Calculated properties

Calculations on I trapped at a vacancy of Ni in Ni3Al (space group Pm-3m) (I next to 11 Ni and 1 Al, one Al atom moved from its own site to a site of Ni) with RPBE on rescaled r²SCAN geometries (remark: not checked against measurements; run without spin, though r2SCAN would give the crystal moments; the lowest interstitial has a host atom off its site, which may take a high barrier to reach; in the undisturbed crystal it would dissolve less, bind to vacancies much more strongly and perhaps move faster; the small cell strains the interstitial, raising its energy) yield a vacancy trapping energy of interstitial iodine neglecting zero-point energy (positive when trapping is favorable) of 4.50 eV and an I–vacancy binding energy (relative to interstitial I, positive for attraction, with r2SCAN ZPE correction) of 4.51 eV.